Calculated properties

Pb1 Zr1 [Cmcm] / r2SCAN+SOC / volume 25 Å³/atom
iodyl fluoride [Cc] / LDA (remark: doubtful: it includes the strain energy of another functional's geometry) / energy of formation -0.9 eV/atom